A Si dangling bond (backed by three Si, a model of the Pb1 centre) near the interface of SiO$_{2}$/Si(001) interface (0.6 Å into the Si from interface 2, total charge 0, reaction: Si-H + NH3 → Si-NH2 + H2) was studied in HISS (remark: one path at one site in one model; an end point may not be fully relaxed; not checked against measurements), where its final-state energy E$_{FS}$ measured from the neutral passivated site and gas-phase NH$_{3}$ at infinite separation equals 0.35 eV.